Calculated properties

Ge2As2Se5 (P-3m1) | HSE06 | least vertical distance from the electrons' band to the next, near its edge, in HSE06, up to 5 eV: 0.28 eV | mean electron mass within the layers in HSE06: 0.191 mₑ
ZnAuGaS3 (P1) | HSE06 | least vertical distance from the electrons' band to the next, near its edge, in HSE06, up to 5 eV: 1.27 eV
barium copper tin sulfide BaCu2SnS4 (P3121) | HSE06 | least vertical distance from the electrons' band to the next, near its edge, in HSE06, up to 5 eV: 0.71 eV
HgGa4Sb4Te (R3m) | HSE06 | least vertical distance from the electrons' band to the next, near its edge, in HSE06, up to 5 eV: 0.20 eV